Computed values

When gaseous SF (name: sulfur monofluoride) is calculated with ωB97X-D3(BJ), the Hirshfeld charge on the S atom is 0.09 e, the Hirshfeld charge on the F atom is -0.09 e, the Hirshfeld spin population on the S atom is 0.89 and the Hirshfeld spin population on the F atom is 0.12. When *Al(CH2CHCH2)I → *Al(CH2CHCH2) + *I on the Al/Ni-terminated NiAl(110) facet is calculated with harmonic transition-state theory on rev-vdW-DF2 (remark: this method missed its lab check on barriers; only an estimate, as no saddle converged), the log10 of the forward rate constant in s⁻¹ (200 °C) is 11.7, the log10 of the forward rate constant in s⁻¹ (300 °C) is 11.9, the log10 of the forward rate constant in s⁻¹ (400 °C) is 12.1 and the log10 of the backward rate constant in s⁻¹ (300 °C, per site at unit coverages) is 11.3. When SiF* on Ru/Si-terminated RuSi(110) (CsCl-type) (surface cell area 0.97 nm²) is calculated with optB88-vdW//rev-vdW-DF2 (remark: not checked against measurements; lies above a mixture of thinner and denser layers in rev-vdW-DF2), the mean formation energy per adsorbate (6.2 per nm², against HF(g), SiH4(g) and H2(g)) is -1.63 eV. We ran CCSD(T)//PBE0-D3(BJ) on the gas-phase reaction NiCp2 + H2O → NiCp(OH) + CpH (remark: not checked against measurements; the program warned about an electronic state) and found that its reaction enthalpy at 298 K is 123.0 kJ/mol. When the reaction Hf* + 4 F* + 2 C2H6(g) → Hf vacancy + HfF2(C2H5)2(g) + 2 HF(g) at a top Hf atom (originally bonded to 6 F) on HfF4(100) (1.52 nm² surface cell) is calculated with RPBE//r²SCAN+rVV10 (remark: r2SCAN+rVV10 missed its lab check on which materials etch), the overall reaction energy per atom removed is 5.63 eV. We ran HSE06 on r²SCAN geometries on a Ga atom (bonded to 5 O; 2.84 Å from the defect) at interstitial H (charge +1; as a hydroxyl; nearest metals Ga at 2.4 Å, In at 2.5 Å, Ga at 2.7 Å, Ga at 2.8 Å and In at 3.2 Å) in amorphous oxide with a metal composition of In:Ga:Zn = 2:2:1 (remark: such values missed their lab check; a learned potential made the glass) and found that its quadrupole coupling C_Q of ⁷¹Ga is -12.8 MHz. When CHCHCHCHCCH on N/Ti-terminated TiN(100) is calculated with rev-vdW-DF2, the net Bader charge on the adsorbate is -1.22 e, the work function change on adsorption (one adsorbate per 1.07 nm²) is 0.57 eV and the highest harmonic wavenumber of the adsorbate is 3114 cm-1. When the reaction [C4H4N]* + HfCl4 → Cl* + [C4H4N]HfCl3 at a full inhibitor layer of pyrrole (bound by pyrrole + OH* → C4H4N* + H2O; 3.3 per nm²) on a-HfO2 with an OH site density of 6.7 sites/nm² (surface cell area 1.19 nm², p = 10 Pa) is calculated with transition-state theory on r²SCAN+rVV10 (remark: not checked against measurements; from a constrained structure, not a true saddle; in the adsorbed product the ligand only bridges to the surface; one patch of a glass that a learned potential made; other bonds change too; the products lie above the transition state; with estimated vibrations), the log10 of the net rate per site in s⁻¹, ignoring competing reactions (150 °C) is 3.8, the log10 of the net rate per site in s⁻¹, ignoring competing reactions (250 °C) is 3.0 and the log10 of the net rate per site in s⁻¹, ignoring competing reactions (350 °C) is 2.3. When Mo on a lattice site in α-Ge is calculated with r2SCAN (remark: this charge state isn't settled), the distance from the Mo atom to its nearest neighbour, Ge (charge -1) is 2.44 Å and the displacement of the Mo atom from the lattice site (charge -1) is 0.10 Å. We ran ωB97X-D3(BJ) on the TS of the protolysis NbCl5(g) + CH3CH(CH3)OH(g) → Nb(CH3CH(CH3)O)Cl4(g) + HCl(g) (via the spin-singlet route) and found that its magnitude of the imaginary frequency is 787 cm-1 and its total Hirshfeld charge on the first reactant's atoms is -0.05 e. We ran PBEsol on a 2-atom Ru cluster on Mo(110), with half a layer of O in threefold hollows (2×1) (lowest form found, including any reaction with the surface) (remark: the same calculation in r2SCAN+rVV10 missed its lab check; may include a change of the surface itself; it reacts with the surface, and a lower structure may well be missing) and found that its binding energy per atom against isolated adatoms (positive if bound) is 0.60 eV, its energy per atom relative to the bulk metal is 1.36 eV and its binding energy per atom against free atoms (positive if bound) is 6.40 eV. We ran ωB97X-D3(BJ) on gaseous CrO2Cl(NH2)⁺ (doublet, cation of: amidochlorodioxochromium) and found that its Hirshfeld spin population on the Cl atom is 0.10 and its Hirshfeld spin population on the amido ligand is 0.91.